compound	symmetry	system	functional	γ$_{surf}$ [J/m2]
Al$_{3}$BNP$_{3}$ (010) surface	Cm, No. 8	t$_{film}$ = 8.7 Å	r2SCAN+D4	0.72